{"compound": "K3 O1 Rb3 Te2", "space_group": "Fmm2, orthorhombic", "method": "MS0", "formation energy referenced to the Fm3̄m phases of Rb₆OTe₂ and K₆OTe₂ [meV per atom]": 4.017}